First-principles data

| Compound | Symmetry | Functional | Result |
|---|---|---|---|
| K2LiNbS4 | P-1 | r2SCAN+rVV10 | average net Bader charge per K atom 0.84 e; average net Bader charge per Li atom 0.89 e; average net Bader charge per Nb atom 1.92 e; average net Bader charge per S atom -1.12 e |
| HgVAsO6 | P312, #149 | r²SCAN | mh* (ab plane) 1.4 m0; hole effective mass along [001] 0.65 m0 |
| BaIr2GaAs | I4mm, #107 | r²SCAN | N(EF) with SOC 0.22 per eV per atom |
| RhBr3 | C2/m, #12 | r2SCAN+rVV10 | hole effective mass mh* at 8° from [100] 1.4 m0; mh* (∥ b) 1.9 m0; m* of holes at 8° from the normal to (001) 3.1 m0 |
| Cs3Sr2F7 | I4/mmm, #139 | r2SCAN+SOC | magnitude of the valence-band spin splitting 0.00 meV; k-linear spin-splitting coefficient of the valence band 0.00 eV Å; spin splitting of the conduction band 0.00 meV; conduction-band spin-splitting constant α 0.00 eV Å |
| NaSr3RhO6 | R-3c, #167 | r²SCAN | spontaneous magnetization 0.15 T; P(EF) -100 % |
| Eu2GeMoO8 | I-4, #82 | r²SCAN | principal EFG component Vzz at the Ge site 2.62 ×10²¹ V/m²; EFG asymmetry parameter η at the Ge site 0.00; size of the Ge NMR quadrupolar coupling CQ 12.4 MHz; Ge NQR frequency ν_NQR (highest line) 2.07 MHz; principal EFG component Vzz at the Mo site 10.6 ×10²¹ V/m²; EFG asymmetry parameter η at the Mo site 0.00 |
| La6Ge3I5 | C2/m | r2SCAN+rVV10 | NN La–Ge separation 2.97 Å; NN La–I separation 3.21 Å |